Simulation summary

Within HSE06-D3(BJ)//r2SCAN+rVV10, the reaction C2H4(g) → C2H4* (addition to dangling bonds; one C atom bonds to each site) at the two atoms of one dimer (bare Ge and bare Ge) on otherwise H-terminated Si(001)-(2×1) (in-plane supercell area 2.36 nm²) (remark: r2SCAN+rVV10 missed its lab check on barriers) is found to have a transition-state energy relative to the adsorbed state of 0.34 eV, an apparent barrier referenced to separated reactants of -0.39 eV and a backward reaction barrier of 1.26 eV.
The reaction O-H* + SiHCl3 → O-SiCl3* + H2 (first ligand exchange) on amorphous SiO₂ surface with 4.1 OH groups per square nanometer (A_cell = 1.45 nm²) was studied in HSE06-D3(BJ)//r2SCAN+rVV10 with a CCSD(T) cluster correction (remark: r2SCAN+rVV10 missed its lab check on barriers; one patch of a glass that a learned potential made), where its transition-state energy above the adsorbed reactants equals 1.49 eV, its E(TS) − E(separated reactants) equals 0.76 eV, its ΔE‡_rev (adsorbed products → TS) equals 2.00 eV and its overall energy barrier including desorption (largest rise from any state to a subsequent one) equals 1.49 eV.
The reaction Ge-H* + Ge2H6 → Ge-GeH2(GeH3)* + H2 on H-passivated Ge(100)-2×1 with each dimer atom bonded to one H (in-plane cell area 1.28 nm²) was studied in ωB97M-V//r2SCAN+rVV10 (remark: r2SCAN+rVV10 missed its lab check on barriers; a lower path may exist), where its ΔE‡ (from the adsorbed state) equals 2.21 eV and its transition-state energy referenced to the reactants at infinite separation equals 1.70 eV.
Within rev-vdW-DF2//r2SCAN+rVV10, the reaction HfCp2Cl2 → Hf(C5H5)2Cl* + Cl* (HfCp2Cl2 = dichlorobis(cyclopentadienyl)hafnium) on bare C54-TiSi₂(001) slab (in-plane cell area 1.57 nm²) (remark: r2SCAN+rVV10 missed its lab check on barriers; the adsorbed molecule has a nearly broken bond; the slab has a lower form) is found to have a ΔE‡ (from the adsorbed state) of 0.55 eV.
The reaction C4H10N* + H* → BuNH2 at a full inhibitor layer of butylamine (bound by BuNH2 + OH* → C4H10N* + H2O; 4.2 per nm²) on OH-terminated amorphous HfO₂ (6.7 OH nm⁻²) (in-plane cell area 1.19 nm²) was studied in r2SCAN+rVV10 (remark: this method missed its lab check on layers' densities and losses; one patch of a glass that a learned potential made), where its activation energy equals 0.71 eV, its ΔEr (products adsorbed on the surface) equals 0.14 eV, its reaction energy including product desorption equals 1.07 eV and its gaseous product desorption energy equals 0.93 eV.
Within r2SCAN+rVV10, the reaction HexSH → C6H13S* + H* (by S-H scission; HexSH = hexanethiol) on bare Ru(0001) (1.01 nm² cell) (remark: this method missed its lab check on barriers; a lower path may exist) is found to have a ΔE‡ (from the adsorbed state) of 0.16 eV and a transition-state energy referenced to the reactants at infinite separation of -2.17 eV.
Within r2SCAN+rVV10, the etch step (*Si)2SiF2 + H2O(g) → (*Si)SiF2(OH) + *SiH (H2O breaking the Si-Si back bond; once the site has reacted with 1 F2) on Si(111), with one F on each top Si atom (1.15 nm² cell) (remark: this method missed its lab check on barriers; a higher saddle may lie on the way; an adsorbed atom starts beneath the surface; the saddle covers only a later part of the step) is found to have an intrinsic activation barrier (referenced to the adsorbed reactants) of 0.90 eV, a ΔE‡ measured from the separated reactants of 0.52 eV and an overall activation barrier ΔE‡ (largest uphill difference between any state and a subsequent one) of 0.90 eV.
The etch step *AlF3 + HCl(g) → *AlF3-Cl + H (on 1 O) (HCl splitting its H-Cl bond) on fluorinated α-Al2O3(1-102), with 8.2 terminal F and 8.2 bridging F per nm² (A_cell = 1.22 nm²) was studied in r2SCAN+rVV10 (remark: not checked against measurements; a higher saddle may lie on the way; a lower path may exist; a surface atom is also pulled from its site; the saddle covers only a later part of the step; the surface is metastable, as it has a lower form), where its intrinsic activation barrier (referenced to the adsorbed reactants) equals 2.13 eV, its ΔE‡ measured from the separated reactants equals 1.83 eV and its overall activation barrier ΔE‡ (largest uphill difference between any state and a subsequent one) equals 2.13 eV.
Within optB88-vdW//r2SCAN+rVV10, the reaction MoOCl4 → MoOCl3* + Cl* at a full inhibitor layer of aniline (bound by aniline → C6H6N* + ½ H2; 4.5 per nm²) on TiN(100) (clean surface) (in-plane cell area 1.78 nm²) (remark: not checked against measurements; an unconfirmed saddle; its electronic state is in doubt; the adsorbed precursor is ionized, so this holds only at about one per cell; the top may be a constrained point on the way into the layer) is found to have a ΔE‡ (from the adsorbed state) of 1.04 eV.
Within HSE06-D3(BJ)//r2SCAN+rVV10, the etch step CHF3(g) → CHF2 (on 1 O) + F (on 1 Ga) (CHF3 breaking its C-F bond) on bare amorphous InGaZnO4 (1.16 nm² cell) (remark: not checked against measurements; a lower path may exist; one patch of a glass that a learned potential made) is found to have a ΔE‡ relative to the adsorbed state of 2.18 eV, an energy of the TS referenced to the separated reactants of 1.57 eV and a backward reaction barrier of 3.43 eV.
Within rev-vdW-DF2//r2SCAN+rVV10, the reaction NH2* + Hthd → thd* + NH3 (Hthd = 2,2,6,6-tetramethyl-3,5-heptanedione (enol)) on amorphous Si₃N₄ with surface densities of 4.3 NH₂ and 4.3 NH per nm² (in-plane cell area 2.33 nm²) (remark: r2SCAN+rVV10 missed its lab check on barriers; a higher saddle may lie on the way; its edge-sharing tetrahedra may be unusually reactive; one patch of a glass that a learned potential made; the slab has a lower form) is found to have a ΔE‡ (from the adsorbed state) of 1.00 eV and a transition-state energy referenced to the reactants at infinite separation of 0.27 eV.
The reaction OH* + AcOH → OAc* + H2O (AcOH = acetic acid) on amorphous TiO2 with 4.1 OH per nm² (1.46 nm² cell) was studied in r2SCAN+rVV10 (remark: this method missed its lab check on barriers; one patch of a glass that a learned potential made), where its ΔE‡ (from the adsorbed state) equals 0.19 eV and its transition-state energy referenced to the reactants at infinite separation equals -1.16 eV.
Within optB88-vdW//r2SCAN+rVV10, the reaction aniline → NHPh* + H* (by N-H scission) on bare Cu(111) surface (in-plane cell area 0.88 nm²) (remark: r2SCAN+rVV10 missed its lab check on barriers) is found to have a ΔE‡ (from the adsorbed state) of 1.56 eV and a transition-state energy referenced to the reactants at infinite separation of 0.60 eV.
Within r2SCAN+rVV10, the reaction C6H18NSi2* + H2O → SiMe3(NHSiMe3) + OH* at a full inhibitor layer of hexamethyldisilazane (bound by SiMe3(NHSiMe3) → Si2C6H18N* + ½ H2; 2.0 per nm²) on bare W(110) (1.48 nm² cell) (remark: this method missed its lab check on layers' densities and losses; a higher saddle may lie on the way; includes a rearrangement of the surface; some of the layer's molecules broke further as it was packed) is found to have a ΔE‡ (from the adsorbed state) of 1.02 eV.